DFT results

* FeBi2SnO6 (P21/c), (010) surface, 6.0 Å film: HSE calculated E_gap 2.56 eV
* tetragonal ErTiSi (P4/nmm): PBEsol+DMFT (remark: 4f levels left out) calculated E_gap 0.00 eV
* orthorhombic ordered AlP₀.₅As₀.₅(100) surface (Pca2₁), d_slab = 6.8 Å: SCAN calculated E_gap 2.03 eV
* Cs2NaLiSe2 (P-4m2): HSE calculated E_gap 3.36 eV